Simulation summary

[r2SCAN+rVV10] Pt(100)/Pr₂O₂S(01-11) (remark: this method failed a lab check: work of separation): work of separation = 1.74 J/m²
[a dielectric-dependent hybrid+SOC] CaZrO₃/LaSc₀.₅Al₀.₅O₃ heterojunction (substrate: SrTiO₃(001)): hole barrier from the first layer into the second = -0.433 eV, calculated first layer's gap = 6.23 eV, calculated second layer's gap = 6.46 eV
[HSE06+SOC] Ga₀.₅In₀.₅Sb/In₀.₈₇₅Ga₀.₁₂₅As₀.₃₇₅Sb₀.₆₂₅ heterojunction (substrate: In₀.₂₅Al₀.₇₅Sb(001)) (remark: a layer has next to no gap): hole barrier from the first layer into the second = 0.142 eV, calculated first layer's gap = 0.271 eV
[r2SCAN+rVV10] MoSe₂(0001)/MgTiO₃(0001): work of separation = 0.417 J/m², shortest distance across = 2.79 Å, interface dipole = -0.157 eV
[r2SCAN+rVV10] cubic ZnS(110)/cubic CdSe(110): work of separation = 0.248 J/m², shortest distance across = 2.52 Å, interface dipole = 0.0552 eV
[HSE06+SOC] In₀.₃₇₅Ga₀.₆₂₅As₀.₄₃₇₅P₀.₅₆₂₅/In₀.₀₆₂₅Al₀.₉₃₇₅As₀.₅₆₂₅P₀.₄₃₇₅ heterojunction (substrate: GaAs(001)): electron barrier from the first layer into the second = -0.0210 eV, hole barrier from the first layer into the second = 0.495 eV, calculated first layer's gap = 1.48 eV, calculated second layer's gap = 1.95 eV
[r2SCAN+rVV10] P21/m TiS3(001) on F-43m TiCoSb(110): work of separation = 1.31 J/m², shortest distance across = 2.17 Å, interface dipole = 1.10 eV
[r2SCAN+rVV10 with HSE06 band edges] P63/mmc CaIn2P2(0001) on Fm-3m CaS(100): valence offset (film less substrate) = 2.45 eV, conduction offset (film less substrate) = 0.197 eV
[DFT-r2SCAN] Y2Fe2C3 (C2/m): net moment = 0.0 μB/atom
[r2SCAN+rVV10] tetragonal HfO₂(100)/In₂O₃(110): work of separation = 3.02 J/m², shortest distance across = 2.07 Å, interface dipole = -0.0680 eV
[r2SCAN+rVV10] Gd₂Sn₂O₇(110)/NbFeSb(110): work of separation = 1.36 J/m², shortest distance across = 1.93 Å, interface dipole = -0.582 eV
[r2SCAN+rVV10 with HSE06 band edges] monolayer GaSe on Ru(11-20) (remark: the sheet didn't stay whole; this method failed a lab check: a barrier's change between two contacts, against spectra): electron barrier = 1.00 eV, hole barrier = 1.98 eV
[r2SCAN+rVV10] GaAs(100)/SiO₂(001) [I-42d]: shortest distance across = 1.85 Å
[r2SCAN+rVV10] MgAl₂Se₄(0001)/CuGaSe₂(101): work of separation = 0.184 J/m², shortest distance across = 3.43 Å, interface dipole = -0.0872 eV
[r2SCAN+rVV10] NaBr(100)/cubic CdS(100): work of separation = 0.532 J/m², shortest distance across = 2.84 Å, interface dipole = -0.706 eV
[r2SCAN+rVV10] Mg(0001)/PrMg(110): work of separation = 1.58 J/m², shortest distance across = 3.04 Å, contact potential = 0.420 eV
[r2SCAN+rVV10] TaB₂(10-11)/GeSb₂Te₄(0001) (remark: this method failed a lab check: work of separation): work of separation = 0.669 J/m²
[r2SCAN+rVV10 with HSE06 band edges] BaSe(100)/BaAgSb(10-10) heterointerface: valence offset (film less substrate) = -2.04 eV, conduction offset (film less substrate) = 0.271 eV
[r2SCAN+rVV10 with HSE06 band edges] Fm-3m VN(100) on C2/c Y2GeO5(10-1) (remark: this method failed a lab check: a barrier's change between two metals on one substrate): electron barrier = 1.61 eV, hole barrier = 4.25 eV
[r2SCAN+rVV10] Ir₂P(110)/RbCaF₃(110), coincidence cell 2 (remark: this method failed a lab check: work of separation): work of separation = 0.605 J/m²
[r2SCAN+rVV10] Y₄C₅(010)/Ag₃PSe₄(110): shortest distance across = 2.00 Å, interface dipole = -1.83 eV
[r2SCAN+rVV10 with HSE06 band edges] Ba₄As₂O(001)/tetragonal HfO₂(100) heterointerface, coincidence cell 2: valence offset (film less substrate) = 3.24 eV, conduction offset (film less substrate) = -1.93 eV
[r2SCAN+rVV10 with HSE06 band edges] Ag₂MoO₄(111)/SrGa₂Te₄(010) heterointerface: valence offset (film less substrate) = -1.01 eV, conduction offset (film less substrate) = 1.64 eV
[r2SCAN+rVV10] HfIr₃(110)/RhSi(110): work of separation = 4.72 J/m², shortest distance across = 2.36 Å, contact potential = -0.353 eV
[r2SCAN+rVV10] Ag(111)/TiO₂(100) [P4₂/mnm]: shortest distance across = 2.42 Å, interface dipole = -0.813 eV
[DFT-r2SCAN] CuGa₃As₂Se₂ (P-4m2): net moment = 0.0 μB/atom
[r2SCAN+rVV10] D019 trititanium aluminide: work of adhesion to Al(001) by r2SCAN+rVV10 = 3.44 J/m², energy of the interface with Al(001) by r2SCAN+rVV10 = 0.30 J/m², wetting ratio with Al(001) by r2SCAN+rVV10 = 1.404
[r2SCAN+rVV10] BaAgSb(0001)/GaSb(111)B, coincidence cell 3: work of separation = 0.923 J/m², shortest distance across = 2.70 Å, interface dipole = -2.93 eV
[r2SCAN+rVV10 with HSE06 band edges] AgInSe₂(103)/WS₂(0001) heterointerface: valence offset (film less substrate) = -0.226 eV, conduction offset (film less substrate) = -0.848 eV
[r2SCAN+rVV10] Fm-3m Pt(100) on P63/mmc Ti(10-11), fit 3: work of separation = 6.84 J/m², shortest distance across = 2.46 Å, contact potential = 1.78 eV
[r2SCAN+rVV10 with HSE06 band edges] Pnma BaI2(001) on Cmce Bi2TeO6(110): valence offset (film less substrate) = 1.20 eV, conduction offset (film less substrate) = 2.13 eV
[DFT-r2SCAN] ZrCoZn (Imma), partner: Ru(0001): work of adhesion to Ru(0001) by r2SCAN = 4.18 J/m²